rhombohedral Al₅In₂(112̄0) (R3̄m, no. 166), 6.2 Å slab / GGA-PBE (remark: doubtful) / density of electronic states g(E) within roughly 0.2 eV on either side of the Fermi level 0.393 states/eV per atom
MnP-type palladium monogermanide(100) (Pnma, no. 62), 11.4 Å slab / GGA-PBE / density of electronic states g(E) within roughly 0.2 eV on either side of the Fermi level 0.392 states/eV per atom